We ran r2SCAN+rVV10 on C12H10Cu3N36O2 in P-1 and found that its elastic stiffness constant C11 is 67.2 GPa, its elastic stiffness constant C12 is 17.4 GPa, its elastic stiffness constant C13 is 34.7 GPa, its elastic stiffness constant C22 is 62.4 GPa, its elastic stiffness constant C23 is 36.7 GPa and its elastic stiffness constant C33 is 142 GPa.
When Tb₄Co₃Ga₁₆ in P4/mmm, no. 123 is calculated with DFT (r2SCAN), the elastic stiffness constant C11 is 185 GPa, the elastic stiffness constant C12 is 66.0 GPa, the elastic stiffness constant C13 is 47.7 GPa, the elastic stiffness constant C33 is 190 GPa, the elastic stiffness constant C44 is 60.3 GPa and the elastic stiffness constant C66 is 85.3 GPa.
When AgTiO(AsO₄) in C2/c, no. 15 is calculated with DFT (r2SCAN), the elastic stiffness constant C44 is 24.1 GPa, the elastic stiffness constant C55 is 82.9 GPa, the elastic stiffness constant C66 is 35.5 GPa, the elastic stiffness constant C15 is 24.0 GPa, the elastic stiffness constant C25 is 12.0 GPa and the elastic stiffness constant C35 is -24.4 GPa.
We ran DFT (r2SCAN) on HT-TiPtGe in Pnma and found that its elastic stiffness constant C44 is 72.9 GPa, its elastic stiffness constant C55 is 88.8 GPa and its elastic stiffness constant C66 is 93.9 GPa.
We ran r2SCAN+U on CaMg₁₄CrO₁₆ in Pmmm, no. 47 and found that its elastic stiffness constant C11 is 282 GPa, its elastic stiffness constant C12 is 93.3 GPa, its elastic stiffness constant C13 is 108 GPa, its elastic stiffness constant C22 is 321 GPa, its elastic stiffness constant C23 is 88.0 GPa and its elastic stiffness constant C33 is 268 GPa.
When Mn₂FeMoO₆ in P1, no. 1 is calculated with r2SCAN+U, the elastic stiffness constant C45 is -2.6 GPa, the elastic stiffness constant C46 is -4.8 GPa and the elastic stiffness constant C56 is -10.9 GPa.
When C6H14O6 in P21 is calculated with r2SCAN+rVV10, the elastic stiffness constant C11 is 51.4 GPa, the elastic stiffness constant C12 is 21.9 GPa, the elastic stiffness constant C13 is 15.1 GPa, the elastic stiffness constant C22 is 50.9 GPa, the elastic stiffness constant C23 is 8.6 GPa and the elastic stiffness constant C33 is 32.0 GPa.
We ran DFT (r2SCAN) on VRhPtZn in P4mm, no. 99 and found that its elastic stiffness constant C11 is 382 GPa, its elastic stiffness constant C12 is 90.0 GPa, its elastic stiffness constant C13 is 164 GPa, its elastic stiffness constant C33 is 289 GPa, its elastic stiffness constant C44 is 116 GPa and its elastic stiffness constant C66 is 73.1 GPa.
We ran DFT (r2SCAN) on K₂SrNb₆Cl₁₈ in R-3, no. 148 and found that its elastic stiffness constant C15 is -5.0 GPa.
When Nb₂V₃Mo in R-3m, no. 166 is calculated with DFT (r2SCAN), the elastic stiffness constant C11 is 296 GPa, the elastic stiffness constant C12 is 156 GPa, the elastic stiffness constant C13 is 162 GPa, the elastic stiffness constant C33 is 317 GPa, the elastic stiffness constant C44 is 71.7 GPa and the elastic stiffness constant C14 is 7.1 GPa.
We ran DFT (r2SCAN) on Ag₆SeSF₂ in P1, no. 1 and found that its elastic stiffness constant C11 is 50.9 GPa, its elastic stiffness constant C12 is 39.2 GPa, its elastic stiffness constant C13 is 38.1 GPa, its elastic stiffness constant C22 is 70.7 GPa, its elastic stiffness constant C23 is 47.8 GPa and its elastic stiffness constant C33 is 64.6 GPa.
When Ba₂BSe₄ in P2₁/m, no. 11 is calculated with r2SCAN+rVV10, the elastic stiffness constant C46 is -3.1 GPa.
When Sr2GaGe3 in Cm is calculated with DFT (r2SCAN), the elastic stiffness constant C11 is 102 GPa, the elastic stiffness constant C12 is 11.2 GPa, the elastic stiffness constant C13 is 29.8 GPa, the elastic stiffness constant C22 is 118 GPa, the elastic stiffness constant C23 is 41.2 GPa and the elastic stiffness constant C33 is 84.1 GPa.
We ran DFT (r2SCAN) on VNi₄Pd in F-43m, no. 216 and found that its elastic stiffness constant C11 is 341 GPa, its elastic stiffness constant C12 is 149 GPa and its elastic stiffness constant C44 is 117 GPa.
When ScW₂Al₄ in I4/mmm, no. 139 is calculated with DFT (r2SCAN), the elastic stiffness constant C11 is 274 GPa, the elastic stiffness constant C12 is 111 GPa, the elastic stiffness constant C13 is 65.4 GPa, the elastic stiffness constant C33 is 382 GPa, the elastic stiffness constant C44 is 80.0 GPa and the elastic stiffness constant C66 is 133 GPa.
When V₂WSe₆ in C2/m, no. 12 is calculated with r2SCAN+rVV10, the elastic stiffness constant C44 is 36.8 GPa, the elastic stiffness constant C55 is 30.5 GPa, the elastic stiffness constant C66 is 26.5 GPa, the elastic stiffness constant C15 is 11.5 GPa, the elastic stiffness constant C25 is -0.6 GPa and the elastic stiffness constant C35 is 23.3 GPa.
We ran DFT (r2SCAN) on La₂O(CN₂)₂ in C2/c, no. 15 and found that its elastic stiffness constant C44 is 39.7 GPa, its elastic stiffness constant C55 is 42.3 GPa, its elastic stiffness constant C66 is 29.9 GPa, its elastic stiffness constant C15 is 13.7 GPa, its elastic stiffness constant C25 is 7.3 GPa and its elastic stiffness constant C35 is 0.6 GPa.
We ran DFT (r2SCAN) on IrInSn2 in Cmcm and found that its elastic stiffness constant C11 is 157 GPa, its elastic stiffness constant C12 is 78.6 GPa, its elastic stiffness constant C13 is 81.0 GPa, its elastic stiffness constant C22 is 190 GPa, its elastic stiffness constant C23 is 67.9 GPa and its elastic stiffness constant C33 is 149 GPa.
We ran DFT (r2SCAN) on Pt3Si in C2/m and found that its elastic stiffness constant C44 is 50.2 GPa, its elastic stiffness constant C55 is 86.2 GPa, its elastic stiffness constant C66 is 76.1 GPa, its elastic stiffness constant C15 is -10.8 GPa, its elastic stiffness constant C25 is 3.0 GPa and its elastic stiffness constant C35 is -12.9 GPa.
We ran DFT (r2SCAN) on CrCoNiRh in Pmmm, no. 47 and found that its elastic stiffness constant C11 is 261 GPa, its elastic stiffness constant C12 is 117 GPa, its elastic stiffness constant C13 is 127 GPa, its elastic stiffness constant C22 is 299 GPa, its elastic stiffness constant C23 is 155 GPa and its elastic stiffness constant C33 is 305 GPa.
When Hf₂TiNbC₄ in P2/m, no. 10 is calculated with DFT (r2SCAN), the elastic stiffness constant C11 is 533 GPa, the elastic stiffness constant C12 is 127 GPa, the elastic stiffness constant C13 is 134 GPa, the elastic stiffness constant C22 is 538 GPa, the elastic stiffness constant C23 is 135 GPa and the elastic stiffness constant C33 is 533 GPa.
When Sc₄NiPd₂Ag in R-3m, no. 166 is calculated with DFT (r2SCAN), the elastic stiffness constant C11 is 162 GPa, the elastic stiffness constant C12 is 87.6 GPa, the elastic stiffness constant C13 is 82.7 GPa, the elastic stiffness constant C33 is 162 GPa, the elastic stiffness constant C44 is 34.0 GPa and the elastic stiffness constant C14 is -1.5 GPa.
When MnAgAu₄ in P4/mmm, no. 123 is calculated with DFT (r2SCAN) (remark: elastically unstable), the elastic stiffness constant C11 is 124 GPa, the elastic stiffness constant C12 is 129 GPa, the elastic stiffness constant C13 is 125 GPa, the elastic stiffness constant C33 is 172 GPa, the elastic stiffness constant C44 is 48.3 GPa and the elastic stiffness constant C66 is 71.2 GPa.
We ran r2SCAN+rVV10 on SeO₂ in P2₁2₁2₁, no. 19 and found that its elastic stiffness constant C44 is 31.8 GPa, its elastic stiffness constant C55 is 15.9 GPa and its elastic stiffness constant C66 is 11.8 GPa.